First-principles data

Compound	Symmetry	System	Method	Remark	Result
ordered Hf₀.₅Zr₀.₅O₂	Pc, No. 7	Pt_Hf center, polar orthorhombic phase, alternating Hf/Zr (001) layers, charge state +1, S = 1/2, approximately C1 symmetry	PBEsol on HSE06 geometries	-	net spin magnetization summed over all Hf sites 0.00 electrons; net spin magnetization summed over all O sites 0.67 electrons; net spin magnetization summed over all Pt sites 0.33 electrons; net spin magnetization summed over all Zr sites 0.00 electrons
o-hafnia	Pca2₁, No. 29	(Ta_Hf + Mg_Hf) complex, q = 0, S = 1/2, approximately C1 symmetry	PBEsol on HSE06 geometries	this charge is never the stable one; the electron may be partly the host's own	net spin magnetization summed over all Hf sites -0.02 electrons; net spin magnetization summed over all Mg sites 0.00 electrons; net spin magnetization summed over all O sites 1.03 electrons; net spin magnetization summed over all Ta sites 0.00 electrons
zircon-type hafnium silicate	-	Ni_Hf center, net charge -1, electron spin 3/2, roughly Cs local symmetry	r2SCAN on HSE06 geometries	-	net spin magnetization summed over all Hf sites 0.01 electrons; net spin magnetization summed over all Ni sites 2.07 electrons; net spin magnetization summed over all O sites 0.91 electrons; net spin magnetization summed over all Si sites 0.02 electrons
β-Si3N4	P63/m	Hf on Si's site next to P on Si's site, charge 0, spin 1/2, about C1 symmetry	PBEsol on HSE06 geometries	this charge is never the stable one	net spin magnetization summed over all Hf sites 0.34 electrons; net spin magnetization summed over all N sites 0.32 electrons; net spin magnetization summed over all P sites 0.03 electrons; net spin magnetization summed over all Si sites 0.32 electrons
A-lanthana	-	(V_La + Hf_La) complex, q = +1, S = 1/2, approximately C1 symmetry	PBEsol on HSE06 geometries	a lower, rearranged state exists	net spin magnetization summed over all Hf sites 0.00 electrons; net spin magnetization summed over all La sites 0.01 electrons; net spin magnetization summed over all O sites 0.99 electrons
α-quartz silica	P3₂21, No. 154	(P_Si + Hf_Si) complex, q = 0, S = 1/2, approximately C1 symmetry	PBEsol on HSE06 geometries	this charge is never the stable one	net spin magnetization summed over all Hf sites 0.00 electrons; net spin magnetization summed over all O sites 0.44 electrons; net spin magnetization summed over all P sites 0.52 electrons; net spin magnetization summed over all Si sites 0.03 electrons
C-type yttria	-	(V_Y + Hf_Y) complex, S = 1/2 center of charge -1 and roughly C1 symmetry, on one Y site coordinated by 6 O at 2.28 Å on average and another by 6 O at 2.28 Å on average	r2SCAN on HSE06 geometries	this charge is never the stable one	net spin magnetization summed over all Hf sites 0.00 electrons; net spin magnetization summed over all O sites 1.03 electrons; net spin magnetization summed over all Y sites -0.03 electrons